Calculated properties

## Ir (iridium), (111) film, thickness ≈ 11 Å, Pd substituted for the outermost Ir
RPBE results
theoretical bandgap: 0.00 eV